Within transition-state theory on HSE06-D3(BJ)//r²SCAN+rVV10, the reaction O-SiHCl2* + H2O2 → O-SiCl2(OH)* + H2O (oxidant's insertion; following O-H* + SiHCl3 → O-SiHCl2* + HCl; the grafted Si is bonded to one O of the surface) on α-cristobalite SiO2(101) surface with 4.9 single silanol groups/nm² (cell area 1.63 nm²) (remark: not checked against measurements; a lower path may exist) is found to have a log10 of the reaction rate per free site (s⁻¹) from the gas phase at 1 Torr and 100 °C of -7.4, a log10 of the reaction rate per free site (s⁻¹) from the gas phase at 1 Torr and 200 °C of -5.7, a log10 of the reaction rate per free site (s⁻¹) from the gas phase at 1 Torr and 300 °C of -4.5, a log10 of the reaction rate per free site (s⁻¹) from the gas phase at 1 Torr and 400 °C of -3.7, a decadic logarithm of the unimolecular rate constant (s⁻¹) for reaction of the adsorbed complex at 100 °C of -4.6 and a decadic logarithm of the unimolecular rate constant (s⁻¹) for reaction of the adsorbed complex at 200 °C of -1.2.
Within transition-state theory on ωB97M-V//r²SCAN+rVV10, the reaction AlCH3(g) + H* → AlH(CH3)* (insertion in a surface bond) at a surface C atom at a step's edge on H-saturated 4H-SiC(0001) with single-bilayer steps (2.62 nm² supercell) (remark: not checked against measurements; a barrierless path may exist) is found to have a log10 of the reaction rate per free site in s⁻¹ from the gas at 1 Torr and 1100 °C of -1.7, a log10 of the reaction rate per free site in s⁻¹ from the gas at 1 Torr and 1350 °C of -0.8 and a log10 of the reaction rate per free site in s⁻¹ from the gas at 1 Torr and 1600 °C of -0.1.
The reaction H(g) + CH3* → CH4(g) (abstraction by a radical) at a surface C atom on otherwise H-covered diamond(001)-2×1 (a neighbouring C bears H, 1.01 nm² cell) was studied in transition-state theory on ωB97M-V//r²SCAN+rVV10 with a CCSD(T) cluster correction (remark: r2SCAN+rVV10 missed its lab check on barriers), where its log10 of the reaction rate per free site in s⁻¹ from the gas at 1 Torr and 700 °C equals -2.2, its log10 of the reaction rate per free site in s⁻¹ from the gas at 1 Torr and 900 °C equals -0.8 and its log10 of the reaction rate per free site in s⁻¹ from the gas at 1 Torr and 1100 °C equals 0.1.
Within transition-state theory on r²SCAN+rVV10, the reaction Si-H* + AlCl3 → Si-Cl* + AlHCl2 (ligand's swap with surface hydrogen) on Si(100)-2×1 fully terminated by H–Si–Si–H dimers (cell area 1.18 nm²) (remark: not checked against measurements; the products lie above the transition state) is found to have a log10 of the reaction rate per free site (s⁻¹) from the gas phase at 1 Torr and 100 °C of -1.0, a log10 of the reaction rate per free site (s⁻¹) from the gas phase at 1 Torr and 200 °C of -0.6, a log10 of the reaction rate per free site (s⁻¹) from the gas phase at 1 Torr and 300 °C of -0.2, a log10 of the reaction rate per free site (s⁻¹) from the gas phase at 1 Torr and 400 °C of 0.0, a decadic logarithm of the unimolecular rate constant (s⁻¹) for reaction of the adsorbed complex at 100 °C of 0.8 and a decadic logarithm of the unimolecular rate constant (s⁻¹) for reaction of the adsorbed complex at 200 °C of 3.2.